Calculated properties

Q: What does r²SCAN give for the gadolinium chromium carbide GdCrC₂ (P6₃/mmc, #194)?
A: The heat of formation is -0.21 eV per atom.

Task: estimate the r2SCAN+rVV10 result for ordered Sr₀.₅Ca₀.₅CuO₂ (P4/mmm, #123).
Answer: heat of formation -2.02 eV per atom

Q: What does r2SCAN+D4 give for tetragonal lithium metaborate?
A: The heat of formation is -2.59 eV per atom.
In the lab, LiBO2 (monoclinic, P21/c) shows a formation enthalpy of -1019.2 kJ/mol (298 K).

Task: estimate the r²SCAN result for gallium tantalate (Pc, #7).
Answer: heat of formation -2.65 eV per atom